{"compound": "non-crystalline InGaZnO4 formed by cooling at 3 kelvin per picosecond", "system": "O atom (bonded to 1 In, 1 Ga and 2 Zn; 3.38 Å from the defect) at interstitial H (charge -1; as a hydroxyl; nearest metals Ga at 2.4 Å, In at 2.6 Å, Ga at 2.7 Å, Ga at 2.9 Å and Zn at 3.1 Å)", "method": "LAK on r2SCAN geometries", "remark": "such values missed their lab check; a learned potential made the glass; metals trap two of the electrons, and in HSE06 such forms are almost never as stable as charge +1", "quadrupole coupling C_Q of ¹⁷O [MHz]": 1.45}